Computed values

hexagonal La2O3 (P-3m1, No. 164), Au_La defect, chemical potentials referenced to the elemental phases | r²SCAN with HSE06 band edges (remark: not checked against measurements) | formation energy with Fermi level in mid gap: 8.53 eV | most stable charge with Fermi level in mid gap: -2 e
a-Ga-Zn-O (cation ratio Ga:Zn = 1:1), random O atom, pristine | LAK with a full core hole on r²SCAN geometries (remark: such values missed their lab check; a learned potential made the glass) | onset of the O K-edge absorption (where the cross-section reaches 0.25 Mb, with 1 eV broadening, calibrated to ZnO's measured peak, mean over the 5 sites where it's bonded to 3 Ga): 532.72 eV | onset of the O K-edge absorption (where the cross-section reaches 0.25 Mb, with 1 eV broadening, calibrated to ZnO's measured peak, mean over the 12 sites where it's bonded to 1 Ga and 2 Zn): 532.11 eV | onset of the O K-edge absorption (where the cross-section reaches 0.25 Mb, with 1 eV broadening, calibrated to ZnO's measured peak, mean over the 12 sites where it's bonded to 1 Ga and 3 Zn): 532.35 eV | centroid of the O K-edge absorption (over 528 to 548 eV, with 1 eV broadening, calibrated to ZnO's measured peak, mean over 64 sites): 538.66 eV | centroid of the O K-edge absorption (over 528 to 548 eV, with 1 eV broadening, calibrated to ZnO's measured peak, lowest of 64 sites): 538.15 eV | centroid of the O K-edge absorption (over 528 to 548 eV, with 1 eV broadening, calibrated to ZnO's measured peak, highest of 64 sites): 539.24 eV
silicon oxidation by aqueous H2O2 in the cluster approximation (Si-Si bond of SiH(SiH3)2-SiH3), stepwise oxidation mechanism, +1 explicit H2O, 1 M etchant | LC-ωPBE-D3(BJ)/SMD//B3LYP-D4 (remark: this method missed its lab check; the change with temperature is unreliable) | log10 of the Eyring rate per bond in s⁻¹ (80 °C, 1 mol/L of etchant): -10.7
tetragonal P42/nmc Hf0.5Zr0.5O2 co-doped with Al on 6.25% of cation sites and Cl on 3.12% of anion sites, zero stress, one Hf15Zr15Al2O62Cl2 special quasirandom structure (SQS) | HSE06 on r²SCAN+rVV10 geometries (remark: not checked against measurements) | highest filled level relative to the polar Pca21 phase's (aligned at the anions): -0.04 eV | lowest empty level relative to the polar Pca21 phase's (aligned at the anions): 0.15 eV
α-cristobalite SiO2(101) with 4.9 single silanols per nm², band of the Si-O stretch of O bonded to Hf and Si (mixed with the Hf-O stretch of O bonded to Hf and Si; one mode per cell) at the reacting site before the step O-HfCl3* + iPrOH → O-HfCl2(OiPr)* + HCl (earlier: HfCl4 binds at O-H and loses Cl as HCl), 1.6 nm² cell | rev-vdW-DF2 | mean length of the stretching bonds: 1.631 Å
fluorinated bixbyite In2O3(111), with 3.4 F per nm², ligand transfer F* + AlCl(CH3)2 → Cl* + AlF(CH3)2, which hands Cl to a top In atom (originally bonded to 3 O and 3 F), 1.78 nm² cell | ωB97M-V//r²SCAN+rVV10 (remark: r2SCAN+rVV10 missed its lab check on barriers; a higher saddle may lie on the way; a lower path may exist; a more strongly bound state lies off this path; the reagent may bind far more strongly at the surface's O; the saddle may be that of another motion) | overall barrier (largest rise from any state to a later one, desorption included): 2.23 eV
amorphous oxide with a metal composition of In:Ga:Zn = 3:2:1, O atom (bonded to 2 In, 1 Ga and 1 Zn at 1.93 to 2.17 Å), quenched structure 3, no defects | HSE06 on r²SCAN geometries (remark: such values missed their lab check; a learned potential made the glass) | quadrupole coupling C_Q of ¹⁷O: 2.71 MHz
rutile SnO2, Ru_Sn defect, total magnetic moment 3 μB for q = +1 and 2 μB for q = 0 | r²SCAN (remark: such values missed their lab check) | relaxation energy (charge +1, from the geometry of charge 0): 0.61 eV | Huang Rhys factor (charge +1, from the geometry of charge 0): 12 | effective phonon energy (charge +1, along the +1/0 configuration coordinate): 38 meV | relaxation energy (charge 0, from the geometry of charge +1): 0.62 eV | Huang Rhys factor (charge 0, from the geometry of charge +1): 12 | effective phonon energy (charge 0, along the +1/0 configuration coordinate): 39 meV
W (Im-3m), step along [0-11] (that of faces tilted towards (100)) on the (211) surface, unreconstructed, one layer high | GGA-PBEsol (remark: not checked against measurements; fitted to a few narrow terraces) | step-step repulsion coefficient A (in an energy per length of A/w² for terraces of width w): -387 meV Å
GaN(0001) carrying 3 Cl per 4 outermost Ga, one impact of a neutral 25 eV Xe atom, normal incidence, impact parameter 1.42 Å to Cl (1.8 Å above the top) and 0.16 Å to Ga (0.1 Å below the top), slab at 0 K | PBEsol on r²SCAN geometries (remark: not checked against measurements; one trajectory, not a mean; too near zero to tell its sign) | lasting energy change (of the relaxed slab and whatever left it, at rest, over the untouched slab and the free projectile): 0.02 eV
V2AlC (P63/mmc), Os on V's site | r²SCAN (remark: not checked against measurements) | solution energy (against bulk Os and bulk V): 1.46 eV
baddeleyite-type HfO2, F_O-Y_Hf associate, charge +1, spin 1/2, on the O site with 3 Hf at a mean 2.08 Å, about C1 symmetry, nucleus: Hf with 7 O at 2.04 to 2.24 Å, 2.15 Å from the atom with the most spin | r²SCAN on HSE06 geometries (remark: the isotropic part lacks core polarization) | isotropic ¹⁷⁷Hf hyperfine coupling a: -15.8 MHz | axial ¹⁷⁷Hf hyperfine coupling b (A∥ = a + 2b): -0.66 MHz
HCOOH(a) → HCOO(a) + H(a) on the Mo(321) surface with a preadsorbed iodine density of 5.4 atoms/nm², 1.11 nm² surface supercell | optB88-vdW//rev-vdW-DF2 (remark: not checked against measurements; the layer rearranges into a higher form than its reference, and a lower one may exist) | reaction energy (each species adsorbed separately): -1.22 eV
bare (111)-oriented platinum surface, C atom (in C11H10Co2O5; bonded to H, C and Co, and to Pt of the surface) of the adsorbed product of the step CCTBA → CO* + C11H10Co2O5* (CCTBA dissociates at its Co-C bond), adsorbate coverage of 0.94 per nm² | PBEsol ΔSCF on r²SCAN+rVV10 geometries (remark: not checked against measurements; the program warned about the relaxation's electronic state; the product may have lower forms) | core-level C 1s binding-energy shift (relative to C bonded to H, C and 2 Co in gaseous CCTBA, after adding the adsorbate-free surface's work function): -0.85 eV
the gas-phase ligand exchange Ir(CH3)F5 + Al(CH3)3 → Ir(CH3)2F4 + Al(CH3)2F | PBE0-D3(BJ)//ωB97X-D3(BJ) (remark: not checked against measurements; DFT didn't confirm the whole path; strong spin-orbit coupling is left out) | transition-state enthalpy at 298 K (relative to the separated reactants, quartet path, step 2 of 2): -259.5 kJ/mol
TaC (Fm-3m), dissolved Sn, rich limits set by the pure elements or spontaneous vacancies, ignoring other compounds | RPBE on r²SCAN geometries (remark: not checked against measurements) | equilibrium activation energy of diffusion as an interstitial, from its most stable site (Ta-rich): 11.88 eV | equilibrium activation energy of diffusion as an interstitial, from its most stable site (C-rich): 12.30 eV
HfO2 on (0001)-oriented GaN, O atom (bonded to 2 Hf at 1.90 to 1.94 Å with an angle of 142°; 0.8 Å from the defect's centre; 2.4 Å into the amorphous HfO2 from the interface at the Ga face (0001) of GaN) at an O vacancy (charge 0; 2.5 Å into the amorphous HfO2 from the interface at the Ga face (0001) of GaN) in a stack | PBEsol ΔSCF on HSE06 geometries (remark: atoms' shifts narrowly missed their lab check; one small model of the interface; atoms move off their sites) | core-level O 1s binding-energy shift (relative to the mean line inside the amorphous HfO2 without the defect): -0.79 eV | initial-state part of the O 1s shift (relative to the mean line inside the amorphous HfO2 without the defect): -0.67 eV | final-state (screening) part of the O 1s shift (relative to the mean line inside the amorphous HfO2 without the defect): -0.12 eV
bare Rh(100) following sulfur adsorption, 10.5 × 10¹⁴ cm⁻² S added, reaction H2S(g) → S(surface) + H2(g), surface unit cell of 1.15 nm² | RPBE//r²SCAN+rVV10 (remark: r2SCAN+rVV10 missed its lab check; a rebuilt layer, which a real surface needn't reach; r2SCAN+rVV10's magnetism here may be an artefact) | mean reaction energy (from zero up to this coverage): -1.31 eV
the reaction SiH3CH3* → CH3* + SiH3* on Si-terminated C54-TiSi2(111) precovered with 3.7 N(CH3)2 per nm², 1.36 nm² cell | optB88-vdW//rev-vdW-DF2 (remark: the same calculation in rev-vdW-DF2 missed its lab check on clean surfaces' barriers; the layer rearranges into a higher form than its reference, and a lower one may exist; it binds differently on the clean surface) | energy of the transition state less that on the clean surface, both relative to the gas: 1.16 eV
(100)-oriented aluminum with 0.8 × 10¹⁴ chlorine atoms/cm² added to its bare surface, recoil ejection of Cl from the surface, T = 0 K, cell area A = 1.27 nm², outward recoil ⊥ surface, outermost Cl bound to 2 substrate Al atoms | r²SCAN molecular dynamics (remark: not checked against measurements; the fragment may still share charge with the slab where its flight was stopped) | outward kinetic energy left to the Cl once it has escaped (estimated after a recoil of 3.972 eV): 0.12 eV
zinc blende CdTe, P_Cd defect | r²SCAN+rVV10 | Bader charge of the P atom (defect charge +1): 0.09 e
Ru(PhEt)(chd) adsorbed on Ru(0001) precovered with 7.5 CO per nm², 1.59 nm² cell, PhEt: ethylbenzene, chd: 1,3-cyclohexadiene | r²SCAN+rVV10//rev-vdW-DF2 (remark: the same calculation in rev-vdW-DF2 missed its lab check on clean surfaces) | adsorption energy (negative if bound): -2.35 eV | change in adsorption energy from the clean surface (positive if weaker): 0.04 eV
CoSi2 (Fm-3m), Sb migration by the interstitial mechanism | optB86b-vdW on r²SCAN geometries (remark: not checked against measurements; a lower, disordered structure isn't counted) | migration barrier (in all three dimensions): 2.11 eV | solution energy at the highest saddle (against bulk Sb): 5.83 eV
interstitial H at the Σ3 (112)[1-10] symmetric tilt grain boundary in diamond-cubic Si, q = +1, 1 solute atom per 1.45 nm² | GGA-PBEsol (remark: not checked against measurements; no finite-size charge correction) | segregation energy from an interstitial site in bulk Si (negative if bound) (most stable site): -0.39 eV